Simulation summary

B3LYP-D4/C-PCM with 12 explicit outer waters gives the [Cd(SO₄)(OH)(H₂O)₃]⁻ anion in water (trigonal bipyramidal, singlet, ligand bound by 1 sulfuryl O; ligand, in any protonation state: sulfate) a mean bond length from Cd to the ligand's sulfuryl O of 2.347 Å, a mean bond length from Cd to hydroxide of 2.184 Å, a mean bond length from Cd to water of 2.301 Å, a number of hydrogen bonds donated to the outer waters of 4 and a number of hydrogen bonds accepted from the outer waters of 7.